{"formula": "gaseous CHClBr⁺", "case": "singlet, cation of: bromochloromethyl radical", "xc": "ωB97X-D3(BJ)", "harmonic wavenumber (mode 1 of 6 in ascending order) [cm-1]": 292, "harmonic wavenumber (mode 2 of 6 in ascending order) [cm-1]": 770, "harmonic wavenumber (mode 3 of 6 in ascending order) [cm-1]": 888, "harmonic wavenumber (mode 4 of 6 in ascending order) [cm-1]": 1049, "harmonic wavenumber (mode 5 of 6 in ascending order) [cm-1]": 1319, "harmonic wavenumber (mode 6 of 6 in ascending order) [cm-1]": 3184}
{"formula": "wurtzite BeO", "sg": "P63mc", "case": "F on O's site", "xc": "r2SCAN with HSE06 band edges", "remark": "the carriers may be the host's own; such peaks were too low in GaN; this method missed its lab check on levels", "emission peak if radiative (hole capture at charge -1) [eV]": 5.03}